DFT results

hexagonal Ca$_2$LaGa$_6$ (10$\bar{1}$0) in P6/mmm, 19.1 Å thick film / DFT (PBEsol) / near-Fermi-level density of states (DOS, window half-width ≈ 0.2 eV) 0.717 states/eV per atom
cubic TiMo$_3$ (110) in Fm$\bar{3}$m, 8.8 Å thick film / HSE06 hybrid DFT / near-Fermi-level density of states (DOS, window half-width ≈ 0.2 eV) 0.713 states/eV per atom
Sc4RhPd2Au in R-3m, (10-10) surface, 5.3 Å film / r2SCAN meta-GGA / near-Fermi-level density of states (DOS, window half-width ≈ 0.2 eV) 0.708 states/eV per atom
CoPtNi3 in R3m, (11-20) surface, 3.9 Å film / HSE06 hybrid DFT / near-Fermi-level density of states (DOS, window half-width ≈ 0.2 eV) 0.250 states/eV per atom / spin polarization near the Fermi level 1.83 % / maximum local spin moment 2.258 Bohr magnetons
BaSc2S3 in P-3m1, (11-20) surface, 3.8 Å film / HSE06 hybrid DFT / near-Fermi-level density of states (DOS, window half-width ≈ 0.2 eV) 0.365 states/eV per atom
rhombohedral Pd$_5$Sn (10$\bar{1}$0) in R32, 8.3 Å thick film / r2SCAN meta-GGA (remark: doubtful) / near-Fermi-level density of states (DOS, window half-width ≈ 0.2 eV) 0.912 states/eV per atom
tetragonal Ca$_2$Mg$_3$Y in P4/mmm / r2SCAN meta-GGA / near-Fermi-level density of states (DOS, window half-width ≈ 0.2 eV) 0.919 states/eV per atom
Ta8Zn, (110) film, about 14 Å thick, with Nb for the outermost Ta / HISS / near-Fermi-level density of states (DOS, window half-width ≈ 0.2 eV) 0.714 states/eV per atom
orthorhombic La$_3$Co (100) in Pnma, 3.5 Å thick film / DFT (PBEsol) / near-Fermi-level density of states (DOS, window half-width ≈ 0.2 eV) 2.011 states/eV per atom
tetragonal HfZrAg (110) in P4/mmm, 6.8 Å thick film / r2SCAN meta-GGA / near-Fermi-level density of states (DOS, window half-width ≈ 0.2 eV) 1.409 states/eV per atom
cubic CrIrAl$_2$ in Fm$\bar{3}$m / DFT-LDA / near-Fermi-level density of states (DOS, window half-width ≈ 0.2 eV) 0.727 states/eV per atom / average Fermi velocity 2.416 10⁵ m/s / spin polarization near the Fermi level -81.99 % / maximum local spin moment 2.512 Bohr magnetons
BaMgGa$_3$, (100)-cut slab, thickness ~14 Å, Al replacing the outermost Ga atoms / DFT (PBEsol) / near-Fermi-level density of states (DOS, window half-width ≈ 0.2 eV) 0.469 states/eV per atom